Calculations on tin zinc sulfide (SnZnS$_2$) in P3m1, no. 156 with DFT (PBEsol) yield a V/N of 22.3 A^3/atom.
With HISS, we obtain for HfZrPd$_2$ intermetallic in Pmmm, no. 47 (remark: without LO-TO splitting) a highest optical phonon frequency at Γ of 167 cm-1.